Simulation summary

compound & case & functional & remark & result \\
\hline
hydroxylated α-cristobalite SiO₂(101) (single silanols, 4.9 OH/nm²) & loss peak (mostly the O-H stretch of weakly hydrogen-bonded OH bonded to Si) in the infrared difference spectrum (after less before, reacting groups only, field normal to the surface, 20 cm-1 line width) of the step O-HfCl3* + NH3 → O-HfCl2(NH2)* + HCl (earlier: HfCl4 binds at O-H and loses Cl as HCl), 1.6 nm² cell & r²SCAN+rVV10 & not checked against measurements; the product may have lower forms & per-cell reduction in infrared intensity I_IR, from peak height as a single-line equivalent 2.7 km/mol \\
hydroxylated monoclinic HfO2(-111), with 2.3 terminal OH and 2.3 bridging OH per nm² & O atom (in C5CrO5; bonded to C; O-C 1.14 Å; one of 2 alike) of the adsorbed product of the step Cr(CO)6 → Cr(CO)5* + CO, coverage 0.76 per nm² & r²SCAN on r²SCAN+rVV10 geometries & the product may have lower forms; less sure, as electrons probably drifted into a level that the hole pulls down & Bader charge of O with the core hole (hole charge included) -0.68 e; increase in the adsorbate's Bader electron population with the core hole (an overestimate of the charge transfer) 0.14 \\